Simulation summary

According to r2SCAN-D4//ωB97X-D3(BJ), gaseous Mn(MeCp) (name: (methylcyclopentadienyl)manganese) (remark: not checked against measurements) has an EA_v of 0.27 eV, an adiabatic electron affinity Eea of 0.30 eV and a vertical photodetachment energy of the anion of 0.89 eV.
According to ωB97M-V//ωB97X-D3(BJ), gaseous RuF (name: ruthenium monofluoride) (remark: not checked against measurements; unsure, as CCSD(T) disagrees; includes a large, rough spin-orbit shift; not a one-electron transition, so may not be a spectrum's first strong band) has an EA_v of 1.07 eV and a vertical photodetachment energy of the anion of 1.18 eV.
According to r2SCAN-D4//ωB97X-D3(BJ), gaseous MoClI (name: chloroiodomolybdenum) (remark: not checked against measurements; probably a little low, as the bonds to iodine come out too short) has an EA_v of 1.91 eV and a vertical photodetachment energy of the anion of 2.75 eV.
According to PBE0-D3(BJ)//ωB97X-D3(BJ), gaseous InOI (name: iodooxoindium) (remark: not checked against measurements; probably a little low, as the bonds to iodine come out too short) has an EA_v of 1.07 eV and a vertical photodetachment energy of the anion of 3.00 eV.
According to ωB97M-V//ωB97X-D3(BJ), gaseous WPhCl5 (name: pentachloro(phenyl)tungsten) (remark: not checked against measurements; far from the other functionals) has an EA_v of 3.97 eV, an adiabatic electron affinity Eea of 4.24 eV and a vertical photodetachment energy of the anion of 4.41 eV.
According to ωB97M-V//ωB97X-D3(BJ), gaseous Ir(CO)(N2) (name: carbonyl(dinitrogen)iridium) (remark: not checked against measurements; unsure, as CCSD(T) disagrees; includes a large, rough spin-orbit shift) has an EA_v of 0.81 eV, an adiabatic electron affinity Eea of 1.07 eV and a vertical photodetachment energy of the anion of 1.59 eV.
At the B2GP-PLYP-D3(BJ)//ωB97X-D3(BJ) level, gaseous MnOF2 (name: difluorooxomanganese) (remark: not checked against measurements; the double hybrid and the other functionals disagree; spin-contaminated) shows an EA_v of 2.88 eV.
According to CCSD(T)//ωB97X-D3(BJ), gaseous Ni(CO)2(PH3) (name: dicarbonyl(phosphine)nickel) (remark: not checked against measurements) has an EA_v of 0.34 eV, an adiabatic electron affinity Eea of 0.57 eV and a vertical photodetachment energy of the anion of 0.63 eV.
At the CCSD(T)//ωB97X-D3(BJ) level, gaseous GaCl2I (name: dichloroiodogallium) (remark: not checked against measurements; probably a little low, as the bonds to iodine come out too short) shows an EA_v of 0.60 eV and a vertical photodetachment energy of the anion of 3.09 eV.
According to CCSD(T)//ωB97X-D3(BJ), gaseous ZrHF (name: fluorohydridozirconium) (remark: not checked against measurements; spin-contaminated) has an EA_v of 0.94 eV, an adiabatic electron affinity Eea of 0.99 eV and a vertical photodetachment energy of the anion of 1.00 eV.
According to r2SCAN-D4//ωB97X-D3(BJ), gaseous [InI3]2 (name: indium triiodide dimer) (remark: not checked against measurements; probably a little low, as the bonds to iodine come out too short) has an EA_v of 1.78 eV and a vertical photodetachment energy of the anion of 3.62 eV.
At the CCSD(T)//ωB97X-D3(BJ) level, gaseous Mo(CO)2 (name: dicarbonylmolybdenum) (remark: not checked against measurements; a ground state's spin is unsure) shows an EA_v of 1.29 eV and an adiabatic electron affinity Eea of 1.46 eV.
According to CCSD(T)//ωB97X-D3(BJ), gaseous SnI3 (name: tin triiodide) (remark: not checked against measurements; probably a little low, as the bonds to iodine come out too short) has an EA_v of 3.15 eV and a vertical photodetachment energy of the anion of 4.06 eV.
At the B2GP-PLYP-D3(BJ)//ωB97X-D3(BJ) level, gaseous AlH3 (name: aluminium trihydride) (remark: not checked against measurements) shows an EA_v of 0.09 eV, an adiabatic electron affinity Eea of 0.27 eV and a vertical photodetachment energy of the anion of 0.86 eV.
According to ωB97M-V//ωB97X-D3(BJ), gaseous CClBr (name: bromochloromethylene) (remark: not checked against measurements) has an EA_v of 1.34 eV, an adiabatic electron affinity Eea of 1.71 eV and a vertical photodetachment energy of the anion of 2.08 eV.
At the CCSD(T)//ωB97X-D3(BJ) level, gaseous NHF (name: fluorohydridonitrogen) (remark: not checked against measurements) shows an EA_v of 0.47 eV, an AEA (anion consists of loosely bound fragments) of 1.30 eV and an anion vertical detachment energy (anion consists of loosely bound fragments) of 4.20 eV.
At the CCSD(T)//ωB97X-D3(BJ) level, gaseous GaHI2 (name: hydridodiiodogallium) (remark: not checked against measurements; probably a little low, as the bonds to iodine come out too short) shows an EA_v of 0.51 eV and a vertical photodetachment energy of the anion of 2.48 eV.
At the B2GP-PLYP-D3(BJ)//ωB97X-D3(BJ) level, gaseous RuOCl2 (name: dichlorooxoruthenium) (remark: not checked against measurements; a ground state's spin is unsure) shows an EA_v of 2.40 eV and an adiabatic electron affinity Eea of 2.77 eV.
According to B2GP-PLYP-D3(BJ)//ωB97X-D3(BJ), gaseous SbI3 (name: antimony triiodide) (remark: not checked against measurements; probably a little low, as the bonds to iodine come out too short) has an EA_v of 0.97 eV and a vertical photodetachment energy of the anion of 3.42 eV.
According to CCSD(T)//ωB97X-D3(BJ), gaseous MoCp(CO) (name: carbonyl(cyclopentadienyl)molybdenum) (remark: not checked against measurements; a ground state's spin is unsure) has an EA_v of 0.72 eV, an adiabatic electron affinity Eea of 0.80 eV and a vertical photodetachment energy of the anion of 1.30 eV.
According to ωB97M-V//ωB97X-D3(BJ), gaseous WCl5(NHMe2) (name: pentachloro(dimethylamine)tungsten) (remark: not checked against measurements) has an EA_v of 3.08 eV, an adiabatic electron affinity Eea of 3.37 eV and a vertical photodetachment energy of the anion of 3.57 eV.
At the CCSD(T)//ωB97X-D3(BJ) level, gaseous VOBr3 (name: tribromooxovanadium) (remark: not checked against measurements; a large triples correction) shows an EA_v of 2.84 eV, an adiabatic electron affinity Eea of 3.39 eV and a vertical photodetachment energy of the anion of 3.68 eV.
According to B2GP-PLYP-D3(BJ)//ωB97X-D3(BJ), gaseous FeCl(CO)4 (name: tetracarbonylchloroiron) (remark: not checked against measurements; the double hybrid and the other functionals disagree) has an EA_v of 2.90 eV, an adiabatic electron affinity Eea of 3.83 eV and a vertical photodetachment energy of the anion of 4.55 eV.
At the B2GP-PLYP-D3(BJ)//ωB97X-D3(BJ) level, gaseous Co(EtCp) (name: (ethylcyclopentadienyl)cobalt) (remark: not checked against measurements) shows an EA_v of 0.74 eV, an adiabatic electron affinity Eea of 0.78 eV and a vertical photodetachment energy of the anion of 0.83 eV.